{"compound": "4H-SiC", "system": "Si on the C site complexed with a vanadium-for-Si substitution, 4H polytype, charge +1, on the C site with 4 Si at 1.89 Å and the Si site with 4 C at 1.88 to 1.89 Å", "method": "r2SCAN", "remark": "such values missed their lab check; the frozen core may make Si's shifts 10 to 20% too large", "initial-state Si 2p core-level shift ΔEB with respect to the perfect crystal for the atom at 1.1 Å from the defect centre [eV]": -1.94, "initial-state Si 2p core-level binding-energy shift relative to the perfect crystal, averaged over 3 atoms 2.9 Å from the defect center [eV]": -0.17, "initial-state Si 2p core-level binding-energy shift relative to the perfect crystal, averaged over 3 atoms 3.5 Å from the defect center [eV]": 0.65}